Calculated properties

1. W<sub>2</sub>S<sub>3</sub>Se in R3m, R3m configuration, 5% heteroatomic pairs: HSE06+D3(BJ) calculated direct band gap 2.148 eV
2. pyrite-type tin dioxide in Pa-3, strained +3.38% in shear between [110] and [001]: r²SCAN strain-induced change in total energy 4.993 meV/atom, shear stress component 4.129 GPa
3. La<sub>2</sub>NiCdO<sub>6</sub> in R-3: LDA (remark: doubtful) hole conductivity effective mass (directional harmonic mean) 3.348 m_0
4. BaIr<sub>2</sub>In<sub>9</sub> in P6/mmm: TM (remark: doubtful: it includes the strain energy of another functional's geometry) E<sub>form</sub> -0.3 eV atom⁻¹